* Au (gold), uniaxial strain ε = +1.5% along [001]: HISS density of states N(E) averaged over approximately E$_F$ ± 0.2 eV 0.222 states/eV per atom, mean carrier speed at the Fermi energy 17.28 10⁵ m/s, E$_{strain}$ 0.743 meV/atom, σ (uniaxial, tension positive) 0.622 GPa
* Heusler MnCo$_2$Sb: HSEsol density of states N(E) averaged over approximately E$_F$ ± 0.2 eV 0.161 states/eV per atom, spin polarization around the Fermi energy 78.12 %, largest single-site spin moment (m$_{max}$) 3.816 μ_B
* Cu1 Sr2 Zn1 (No. 160), using the Sr$_2$PtZn cell parameters: r2SCAN+SOC density of states N(E) averaged over approximately E$_F$ ± 0.2 eV 0.673 states/eV per atom, mean carrier speed at the Fermi energy 5.219 10⁵ m/s
* C3 Ge1 Nb3 Sn1 (No. 25), (001)-plane biaxial strain: +0.5%: DFT-LDA density of states N(E) averaged over approximately E$_F$ ± 0.2 eV 0.509 states/eV per atom
* NbP (niobium phosphide) (No. 63): HSE06 hybrid DFT density of states N(E) averaged over approximately E$_F$ ± 0.2 eV 0.395 states/eV per atom, mean carrier speed at the Fermi energy 5.107 10⁵ m/s
* Au1 Ir3 (No. 166), (0001)-plane biaxial strain: +2%: r2SCAN meta-GGA density of states N(E) averaged over approximately E$_F$ ± 0.2 eV 0.897 states/eV per atom, mean carrier speed at the Fermi energy 5.357 10⁵ m/s, E$_{strain}$ 21.66 meV/atom, ⟨σ$_∥$⟩ (tension positive) 10.95 GPa
* Cd1 Rh5 (No. 123), uniaxial strain ε = +2.4% along [110]: GGA-PBEsol density of states N(E) averaged over approximately E$_F$ ± 0.2 eV 1.321 states/eV per atom, E$_{strain}$ 6.698 meV/atom, σ (uniaxial, tension positive) 6.082 GPa
* SnC (tin carbide) (No. 44): rMS-RPBEl density of states N(E) averaged over approximately E$_F$ ± 0.2 eV 0.218 states/eV per atom